First-principles data

At the r2SCAN+D3(BJ) level, C4H10Se (P1) (+1.5% biaxial strain in the (010) plane) shows a calculated energy gap of 4.0 eV. According to PBEsol, CoCuAl2 (I4/mmm, no. 139) has a calculated energy gap of 0.0 eV.